Calculated properties

r2SCAN run on intermetallic Hf₃Pd₃Al₂ [No. 193] finished: maximum ρλ over the transport axes = 30.1 ×10⁻¹⁶ Ω m²
r2SCAN run on molybdenum silicide (Mo₂Si) [No. 140] finished: maximum ρλ over the transport axes = 14.1 ×10⁻¹⁶ Ω m²